Calculated properties

DFT-HSE06 predicts that O-site N near the a-HfO2/a-InGaZn4O7 interface (site with 1 Ga and 3 Zn neighbors in amorphous InGaZn4O7, 2.9 Å away from interface 2) (remark: one site in one model; includes a wider rearrangement of the stack; not converged with the cell's size; its depth differs with its charge; this method missed its lab check; includes rebonding) has a Franck–Condon (vertical) transition level from charge +5 to +4, above E_v of a-InGaZn4O7 of 2.76 eV, an energy gained by relaxing the defect in charge state +4 from the geometry of charge state +5 of 1.72 eV and a ΔQ (+5/+4) of 13.7 amu^½ Å.